| Compound | Symmetry | System | Theory | Remark | Mean Fermi velocity [10⁵ m/s] |
|---|---|---|---|---|---|
| cubic niobium(III) nitride | - | - | LAK | - | 8.649 |
| orthorhombic AgPd | Pmmn | - | LDA | - | 3.975 |
| rhombohedral BiCdSeS | R3m | - | TPSS | doubtful | 5.903 |
| cubic Cu3Pt | Pm-3m | +2% isotropic strain within the (110) plane | PBEsol | doubtful | 5.109 |